CdZnTe2 (space group P3m1) was studied in PBE, where its hole mass (harmonic mean over directions) equals 0.180 m_e.

NiCoSi4 (space group R-3m) (in the unit cell of RuCoSi4) was studied in PBE, where its mean distance to the nearest neighbour equals 2.374 Å and its mean distance from the Ni site to its 8 nearest neighbours equals 2.427 Å.

GaAlSb2 (space group R3m) was studied in PBEsol (remark: doubtful: the gap is so narrow that the bands may be crossed or inverted), where its computed band gap equals 0.12 eV.

rock-salt HfN (space group Fm-3m) was studied in r2SCAN (remark: doubtful: two programs disagree under PBEsol), where its mean distance to the nearest neighbour equals 2.256 Å and its mean distance from the Hf site to its 6 nearest neighbours equals 2.256 Å.

Within PBE, La5YO9 (space group P3m1) is found to have a volume of 16.2 Å³ per atom.

VSi5C6 (space group P3m1) (spin polarization neglected) was studied in r2SCAN, where its density of states within about 0.4 eV of the Fermi level equals 0.165 states/eV per atom.

HfZrGe2O8 (space group P2) (+1.12% shear strain between [010] and [001]) was studied in PBEsol (remark: doubtful), where its hole mass (harmonic mean over directions) equals 1.628 m_e.

ReMoTe4 (space group P-6m2) was studied in r²SCAN+rVV10 (remark: doubtful: it includes the strain energy of another functional's geometry), where its formation energy equals -0.05 eV per atom.